DFT results

The (110) surface of Cu2HfS3 in C2/m (3.6 Å film) was studied in DFT-HSE06, where its electron affinity equals 4.00 eV.